| Crystal | Space group | System | Theory | Remark | Result | observed |
|---|---|---|---|---|---|---|
| In4AlGa3O12 | R3 | - | MACE-MPA-0 (machine-learned potential) | - | bulk modulus 176 GPa | - |
| GaS (gallium(II) sulfide) | - | As_S in a sheet, 1 in 18 | DFT-PBE | doubtful: it includes the strain energy of another functional's geometry | substitution energy 2.0 eV | - |
| GaPSe4 (100) surface | I-4 | 12.0 Å film | HSE06@PBE | - | electron affinity 4.2 eV | - |
| hexagonal molybdenum disilicide | - | - | DFT-r2SCAN | - | theoretical gap between filled and empty levels 0.165 eV | - |
| GaScGeSiO7 | P1 | v_O[0] (site 5 of 7), 33-atom cell | DFT (LDA) | - | theoretical widest gap near the Fermi level 3.300 eV; theoretical gap between filled and empty levels 3.300 eV | - |
| L10 GaMn (110) surface | P4/mmm | 11.5 Å film | DFT-PBE | - | net moment 1.4 μB per atom | - |
| hcp Ag | P63/mmc | (0001) surface, 21.1 Å film | SCC-DFTB (tight binding) | - | surface energy 1.1 J/m² | Ag (Fm-3m): mean surface energy = 1.14 J/m² |
| Hf5CN4 | I4/m | (110) surface, 10.2 Å film | DFT-PBE | - | mean distance to the nearest neighbour 2.180 Å; distance between the film's outermost nuclei 9.150 Å; shortest distance between two atoms 2.072 Å | - |
| MgZnSe2 | P63mc | - | MACE-MPA-0 (machine-learned potential) | - | bulk modulus 50 GPa | - |
| InGaSeTe | P3m1 | P substituting for Te (next to 3 In), 25% P | DFT (LDA) | - | theoretical gap between filled and empty levels 0.000 eV | - |
| Ga3SbAs2 | P3m1 | (11-20) surface, 4.2 Å film | DFT-PBE | - | ionization potential 5.1 eV | - |
| CsCl-type FeCo | - | - | MS2 | - | net moment 2.3 μB per atom | saturation moment per atom = 2.35 μB (CuZn type, 0 K, ordered state) |
| NbZr3O8 | Pmm2 | neutral O vacancy (site 2 of 6), 24-atom cell | rVV10 | doubtful | density of states within about 0.4 eV of the Fermi level 0.336 states/eV per atom | - |
| Al2GaAsSb2 | Cm | v_Sb[0], 30-atom cell, from the pure elements | DFT-PBEsol | doubtful | defect formation energy 3.0 eV | - |
| GaNbO4 (gallium niobate) | I-4m2 | (100) surface, 7.6 Å film | DFT-PBEsol | - | ionization potential 7.2 eV | - |
| GaIn2Sb3 | P3m1 | v_Ga[0], 24-atom cell, from the pure elements | PET-OMat-S (machine-learned potential) | - | defect formation energy 1.9 eV | - |